When MgZr₂Rh₅B₂ (P4/mbm, no. 127) is calculated with r2SCAN, the calculated E_g is 0.00 eV.